Simulation summary

When SnO2 (P42/mnm) with Se on 1.04% of the O sites (5.7×10²⁰ cm⁻³) (periodic array of neutral dopants, at the undoped r2SCAN lattice, site symmetry m) is calculated with r2SCAN (remark: not checked against measurements; another form is close in energy, and other methods may prefer it), the mean nearest-neighbor distance of Se is 2.411 Å, the shortest nearest-neighbor distance of Se is 2.376 Å, the longest nearest-neighbor distance of Se is 2.428 Å, the displacement of Se from the lattice site is 0.59 Å, the mean nearest-neighbor distance of the replaced atom in the undoped host is 2.064 Å and the mean linear lattice strain if the cell were freed is 0.327 %.

When a Zn atom (bonded to 4 O; to 5 O without the defect; 3.83 Å from the defect) at an O vacancy (charge 0; the missing O was bonded to 2 Ga and 1 Zn; nearest metals Ga at 1.6 Å, Zn at 1.7 Å, Ga at 2.2 Å, Ga at 2.6 Å and In at 3.3 Å) in non-crystalline In–Ga–Zn oxide with [In]:[Ga]:[Zn] = 1:4:1 is calculated with HSE06 on r²SCAN geometries (remark: such values missed their lab check; a learned potential made the glass), the quadrupole coupling C_Q of ⁶⁷Zn is 22.0 MHz.

When the etch step (*N)2(*NH)SiCl + HCl(g) + H2O(g) → (*N)(*NH)SiCl2 + *NH + H2O(g) (HCl breaking the Si-N back bond (to *N), with H2O as the proton's relay) on β-Si3N4(0001) slab covered with 6.0 Cl/nm² and 6.0 NH/nm² (1.50 nm² cell) is calculated with r²SCAN+rVV10 (remark: one edge is a state of the slab's back), the highest occupied level of the slab (before the step, relative to vacuum) is -6.42 eV and the lowest unoccupied level of the slab (before the step, relative to vacuum) is -1.85 eV.

We ran PBEsol on r²SCAN geometries on dissolved Mg in RhSi (Pnma) (rich limits set by the pure elements or spontaneous vacancies, ignoring other compounds) (remark: the same calculation in r2SCAN missed its lab check) and found that its equilibrium activation energy of diffusion by Si vacancies, from its most stable site (Rh-rich) is 2.32 eV and its equilibrium activation energy of diffusion by Si vacancies, from its most stable site (Si-rich) is 5.36 eV.

We ran harmonic transition-state theory on rev-vdW-DF2 on SiH3N(CH3)2* → SiH2N(CH3)2* + H* on CoSi(100) (Co/Si-terminated) with 2.6 nm⁻² of preadsorbed acetylacetonate (1.56 nm² cell, acac: acetylacetonate) (remark: this method missed its lab check on clean surfaces' barriers; any barrier to entering the layer is left out; may be too fast, as any rise to the separated fragments isn't counted) and found that its log10 of the reaction probability per collision from the gas (300 °C, if the layer doesn't block it) is -4.4.

When cleavage through a sheet of interstitial H in the (111) plane of Cu (Fm-3m) (36.17 H per nm² or 2 per primitive cell of the plane, neutral cell, cut between atomic planes 2.06 Å apart, with H in the crystal before cleaving) is calculated with r2SCAN (remark: the guests by themselves already part the crystal; on a coarser k-mesh), the expansion normal to the sheet is 2.07 Å.

We ran HSE06-D3//r²SCAN+rVV10 on pyridine adsorbed on fluorinated bixbyite In2O3(111), with 10.1 F per nm² (coverage 0.56 per nm², intact) (remark: not checked against measurements; one of several forms of this termination) and found that its adsorption energy (negative if bound) is -1.70 eV.

When a Zn atom (with a share of the trapped electrons; neighbours O at 1.96, 1.98 and 1.99 Å; nearest metal Zn at 2.34 Å; 4.86 Å from the defect) at interstitial H (charge -1; as a hydroxyl; nearest metals Zn at 2.3 Å, Zn at 2.3 Å, Zn at 2.6 Å, In at 2.6 Å and In at 2.6 Å) in a-InZnO (In:Zn = 1:5) is calculated with HSE06 ΔSCF on r²SCAN geometries (remark: not checked against measurements; a learned potential made the glass; metals trap two of the electrons, and in HSE06 such forms are almost never as stable as charge +1; without the cell's charged background, about 0.2 eV higher per unit of positive charge), the core-level Zn 2p binding-energy shift (relative to its element's mean in the defect-free film) is -0.12 eV.